First-principles data

With SOGGA, we obtain for As2La2Rh [P6_3/mmc] (remark: doubtful: it includes the strain energy of another functional's geometry) a formation energy from the elements of -1.2 eV atom⁻¹.
Calculations on β-Mn-type Al2CMo3 with PET-MAD-S 1.6 (machine-learned potential) yield a formation energy from the elements of -0.2 eV atom⁻¹.
With MACE-MPA-0 (machine-learned potential), we obtain for MgCu2SiTe4 [Pmn21] a formation energy from the elements of -0.3 eV atom⁻¹.
With r2SCAN+SOC, we obtain for Ru5V3 [Pbam] a formation energy from the elements of -0.3 eV atom⁻¹.
Calculations on Al13Co4 [Pnnm] with r2SCAN+rVV10 yield a formation energy from the elements of -0.3 eV atom⁻¹.
With DFT-HSE06, we obtain for Fe5Mn3Nb8 [Pm-3m] (remark: doubtful: it includes the strain energy of another functional's geometry) a formation energy from the elements of 0.3 eV atom⁻¹.
With DFT-r2SCAN, we obtain for As4Bi3Pt4Sb [R3] a formation energy from the elements of -0.4 eV atom⁻¹.
Calculations on Hf2Pt2Se3Te5 [Cm] with DFT-r2SCAN (remark: doubtful: it includes the strain energy of another functional's geometry) yield a formation energy from the elements of -0.8 eV atom⁻¹.